Calculated properties

Formula	Case	Theory	Remark	Core-level Hf 4f7/2 binding energy (from the vacuum level of the adsorbate-free surface, calibrated to one measured line) [eV]
fluorinated monoclinic HfO2(001), with 7.6 bridging F per nm²	surface Hf atom (bonded to 4 O and 2 F, and to S of the adsorbate; 1.0 Å below the adsorbate-free surface's top heavy atom) beside intact adsorbed H2S, coverage 0.95 per nm²	HSE06 ΔSCF on r²SCAN+rVV10 geometries	its lab check passed, but had no case like this; one of several forms of this termination; the surface is metastable, as it has a lower form; its calibration, in a metal, may not carry over; less sure for a transition metal in a compound	22.64